First-principles data

1. tantalum metal (Ta) [#229], randomly placed interstitial B atoms, N_defects/N_sites = 6.0/100, static ions, directional average: LDA + Kubo-Greenwood on PBEsol geometries (remark: not checked against measurements) ρ_0 32.3 μΩ cm, specific residual resistivity of the defects ρ_0/c 5.4 μΩ cm per % of sites
2. scission of surface-bound COOH into surface-bound CO and OH on the Al/Co termination of CoAl(110): harmonic transition-state theory on optB88-vdW//rev-vdW-DF2 (remark: the same calculation in rev-vdW-DF2 missed its lab check on barriers) log10 of the forward rate constant in s⁻¹ at 200 °C 9.0, log10 of the forward rate constant in s⁻¹ at 300 °C 9.7, log10 of the forward rate constant in s⁻¹ at 400 °C 10.3, log10 of the reverse rate constant in s⁻¹ at 300 °C, per site at unit coverages -3.1